{"formula": "Ni3VSeS3", "sg": "R3m", "xc": "r²SCAN", "μ_0M_s [T]": 0.23, "P(E_F) [%]": -68}
{"formula": "Ba3O2Cl2", "sg": "C2/m", "xc": "r2SCAN+rVV10", "first-neighbor distance r(Ba–O) [Å]": 2.51, "first-neighbor distance r(Ba–Cl) [Å]": 3.15}
{"formula": "Ba8Au3In2", "sg": "Cmmm", "xc": "r²SCAN", "ρλ figure of merit along the worst transport axis [×10⁻¹⁶ Ω m²]": 39.9}
{"formula": "Cs2KMoCl6", "sg": "Fm-3m", "xc": "r2SCAN+U+rVV10", "valence-band separation E_v1 − E_v2 within the VBM spin channel [eV]": 0.06}
{"formula": "SrMg5Ge3", "sg": "Cmcm", "xc": "r²SCAN", "V/N [Å3/atom]": 23}
{"formula": "Sr2AgAs2", "sg": "C2/m", "xc": "r2SCAN+rVV10", "smallest arsenic–arsenic separation d_min [Å]": 2.49, "first-neighbor distance r(Ag–As) [Å]": 2.57, "first-neighbor distance r(Sr–As) [Å]": 3.10}
{"formula": "Al2GeCl8", "sg": "C2/m", "xc": "r²SCAN", "non-SOC r2SCAN band gap [eV]": 4.03}
{"formula": "Cs2Y6N2Te7", "sg": "C2/m", "xc": "r2SCAN+rVV10", "principal EFG component V_zz at the Cs site [×10²¹ V/m²]": 6.77, "η_Q(Cs)": 0.26, "Cs quadrupolar coupling magnitude [MHz]": 0.562, "frequency of the uppermost Cs NQR line [MHz]": 0.120, "principal EFG component V_zz at the N site [×10²¹ V/m²]": 1.73, "η_Q(N)": 0.84}